Simulation summary

Task: estimate the PBEsol result for the band of the bend of SiH bonded to three Si (2 modes per cell) at the reacting site after the step GeH4(g) → GeH3* + H* (at neighbouring atoms of two dimers in one row (bare Si and bare Ge)) on pristine Si(001)(2×1) (supercell cross-section 2.4 nm²) (remark: not checked against measurements; the product may have lower forms).
Answer: IR band intensity per simulation cell (electric field along the surface normal) 0.1 km/mol

Task: estimate the rev-vdW-DF2 result for the band of the symmetric Si-Cl stretch of Cl bonded to Si (mixed with the skeletal bend at Si bonded to C, two Cl and O; one mode per cell) at the reacting site after the step O-H* + Si(nPr)Cl3 → O-Si(nPr)Cl2* + HCl on (101) surface of α-cristobalite SiO2 with 4.9 Q³ silanols/nm² (supercell cross-section 1.6 nm²) (remark: not checked against measurements; the product may have lower forms).
Answer: IR band intensity per simulation cell (electric field along the surface normal) 6.5 km/mol